First-principles data

RaCuTe2O7 [Ama2]
functional: r²SCAN+U
minimum tellurium–oxygen bond distance d_min: 1.87 angstrom
minimum copper–oxygen bond distance d_min: 1.95 angstrom
minimum radium–oxygen bond distance d_min: 2.82 angstrom

La6Ir3Ag [P21/m]
functional: DFT (r2SCAN)
minimum lanthanum–iridium bond distance d_min: 2.82 angstrom
minimum lanthanum–silver bond distance d_min: 3.28 angstrom

RhTi3 [Immm]
functional: DFT (r2SCAN)
minimum titanium–rhodium bond distance d_min: 2.66 angstrom

C9H14N3O10S3Tb [P-1]
functional: r²SCAN+rVV10
minimum hydrogen–oxygen bond distance d_min: 0.97 angstrom
minimum hydrogen–carbon bond distance d_min: 1.09 angstrom
minimum carbon–oxygen bond distance d_min: 1.25 angstrom
minimum nitrogen–carbon bond distance d_min: 1.33 angstrom
minimum carbon–sulfur bond distance d_min: 1.74 angstrom
minimum terbium–oxygen bond distance d_min: 2.33 angstrom

Na4O5W [P-1]
functional: DFT (r2SCAN)
minimum tungsten–oxygen bond distance d_min: 1.85 angstrom
minimum sodium–oxygen bond distance d_min: 2.27 angstrom

C20H20AsF6O4S12 [P-1]
functional: r²SCAN+rVV10
minimum carbon–hydrogen bond distance d_min: 1.09 angstrom
nearest-neighbour C–C distance: 1.36 angstrom
minimum carbon–oxygen bond distance d_min: 1.40 angstrom
minimum carbon–sulfur bond distance d_min: 1.73 angstrom
minimum arsenic–fluorine bond distance d_min: 1.74 angstrom

ZrTiRh [Imma]
functional: DFT (r2SCAN)
minimum titanium–rhodium bond distance d_min: 2.61 angstrom
minimum zirconium–rhodium bond distance d_min: 2.92 angstrom

Cl8MgPb3 [R-3m]
functional: r²SCAN+rVV10
minimum magnesium–chlorine bond distance d_min: 2.56 angstrom
minimum lead–chlorine bond distance d_min: 2.85 angstrom